H abstraction from N2H4* to give NH2NH* and H* on Ru(0001) bearing 1.3 PhEt per nm², 1.59 nm² cell, PhEt: ethylbenzene; harmonic transition-state theory on r2SCAN+rVV10//rev-vdW-DF2 (remark: the same calculation in rev-vdW-DF2 missed its lab check on clean surfaces' barriers; any barrier to entering the layer is left out); log10 of the reactive uptake coefficient at 300 °C, excluding site blocking by the layer 0.0